Calculated properties

(101)-oriented alpha-cristobalite SiO2 with 4.9 Q3 Si-OH surface sites per nm², band of the bend of CH bonded to two C and Ru (mixed with the C-C stretch of CH bonded to two C and Ru; the 4th highest in wavenumber of 6 such; 2 modes per cell) at the reacting site after the step O-H* + RuCpEt(CO)2 → O-Ru(C5H5)(CO)2* + C2H6, 1.6 nm² cell by rev-vdW-DF2 (remark: not checked against measurements; the product may have lower forms) => infrared intensity (per cell, field normal to the surface) 12 km/mol